Computed values

At the GGA-PBEsol level, RaBaSrSe3 [C2/m] (remark: doubtful: it relaxed to a cell whose proportions differ from the given one's by over 8%) shows a K0 of 40 GPa. According to rev-vdW-DF2, As4Ge3 [P-43m] has an E_f of -0.01 eV atom⁻¹.